Calculations on CdCl2 on ZrSeS with r²SCAN+rVV10 with HSE06 band edges yield an electron barrier from the lower sheet into the upper of 1.36 eV.
With r²SCAN+rVV10 with HSE06 band edges, we obtain for MoSe2 on ZrNI (remark: this method failed a lab check: barrier for holes) a hole barrier from the lower sheet into the upper of 0.226 eV.
Calculations on hexagonal InGaO3 (0001)/perovskite SrBiO3 (011) with r²SCAN+rVV10 with HSE06 band edges yield a valence offset (film less substrate) of -2.29 eV and a conduction offset (film less substrate) of -0.0873 eV.
Calculations on InOCl on antimonene with r²SCAN+rVV10 yield a binding energy of 9.01 meV/Å², a spacing of 3.60 Å and an interface dipole of 0.0657 eV.
Calculations on the zirconium nickel silicide Zr2Ni2Si3 (No. 12) with r2SCAN meta-GGA yield a mass that the first step takes up as Cu of 12.4 %.
With r²SCAN+rVV10 with HSE06 band edges, we obtain for trigonal Cs2PtC2 (10-10)/cubic cadmium telluride (110) a valence offset (film less substrate) of 1.65 eV and a conduction offset (film less substrate) of 1.88 eV.
Calculations on the cubic titanium nitride (100)/cubic copper(I) iodide (100) interface with r²SCAN+rVV10 yield a shortest distance across of 1.90 Å and an interface dipole of -1.37 eV.
Calculations on the chromium iron arsenide Cr3FeAs4 (No. 10) with r2SCAN meta-GGA yield an energy of formation of -0.30 eV/atom.
Calculations on the titanium disilicide (001) [Cmcm]/hexagonal CaTa4O11 (11-22) interface with r²SCAN+rVV10 yield a shortest distance across of 1.73 Å and an interface dipole of 0.487 eV.
Calculations on rhombohedral praseodymium aluminate (11-20) covered by hexagonal Nb3Te4 (10-10), coincidence cell 2 with r²SCAN+rVV10 with HSE06 band edges (remark: this method failed a lab check: a barrier's change between two metals on one substrate; 4f levels left out) yield an electron barrier of 1.31 eV and a hole barrier of 4.13 eV.
With r²SCAN+rVV10, we obtain for the hexagonal zinc (0001)/rhombohedral KErS2 (0001) interface, coincidence cell 2 (remark: this method failed a lab check: work of separation) a work of separation of 0.298 J/m².
Calculations on orthorhombic CaF2 with HSE06 hybrid DFT yield a calculated least direct gap of 10.14 eV. As measured, CaF2 (fluorite, Fm-3m) has a smallest direct gap of 11.7 eV (single crystal, Γ15-Γ1 interband transition, above exciton peak, reflection spectra).
With r²SCAN+rVV10 with HSE06 band edges, we obtain for Ruddlesden-Popper Ba2ZrS4 (001) covered by tetragonal TaMoN (001) (remark: this method failed a lab check: a barrier's change between two metals on one substrate) an electron barrier of -0.454 eV and a hole barrier of 1.82 eV.
Calculations on the indium phosphide–Al0.375In0.625As heterointerface (substrate: InP(001)) with HSE06+SOC yield an electron barrier from the first layer into the second of 0.0483 eV, a hole barrier from the first layer into the second of -0.284 eV, a calculated first layer's gap of 1.38 eV and a calculated second layer's gap of 1.15 eV.
With r²SCAN+rVV10, we obtain for a vertical W0.25Mo0.75Se2/tungsten sulfoselenide heterostructure of monolayers a binding energy of 17.5 meV/Å², a spacing of 3.47 Å and an interface dipole of -0.0246 eV.
With r²SCAN+rVV10 with HSE06 band edges, we obtain for fluorite calcium fluoride (111)/hexagonal boron nitride (0001) a valence offset (film less substrate) of -2.80 eV and a conduction offset (film less substrate) of 1.18 eV.
Calculations on a vertical boron nitride/MoSi2N4 heterostructure of monolayers with r²SCAN+rVV10 yield a binding energy of 19.3 meV/Å², a spacing of 3.31 Å and an interface dipole of -0.0418 eV.
Calculations on the yttrium/silicon (110) contact with r2SCAN meta-GGA yield an interface energy of -2.94 J/m².
Calculations on the zirconium vanadium germanide ZrVGe (No. 139) with r2SCAN meta-GGA yield a strain at the best match to diamond(001) that keeps its symmetry of 5.3 %, a smallest cell that fits diamond(001) within 2% of 57 Å², a strain at the best simple match to diamond(001) that keeps its symmetry of 5.3 % and a strain at the best simple match to diamond(001) of 5.3 %.
With r²SCAN+rVV10, we obtain for the orthorhombic scandium digermanide (010)/orthorhombic Bi2TeO6 (010) interface a shortest distance across of 2.04 Å and an interface dipole of -3.13 eV.
Calculations on Fm-3m ZrB12(111) on P-3c1 Mg4Ta2O9(0001) with r²SCAN+rVV10 (remark: this method failed a lab check: work of separation) yield a work of separation of 1.20 J/m².
Calculations on the β-Al1.25In0.25Ga0.5O3–β-In0.25Al0.75GaO3 heterointerface (substrate: β-Ga2O3(001)) with a dielectric-dependent hybrid+SOC (remark: this method failed a lab check: barrier for holes) yield a hole barrier from the first layer into the second of -0.224 eV.
Calculations on Fm-3m Au(111) on I-42d CuInS2(101) with r²SCAN+rVV10 (remark: this method failed a lab check: work of separation) yield a work of separation of 0.981 J/m².
With r²SCAN+rVV10, we obtain for the tetragonal magnesium fluoride (100)/cubic sodium fluoride (100) interface a work of separation of 0.266 J/m², a shortest distance across of 2.03 Å and an interface dipole of 1.80 eV.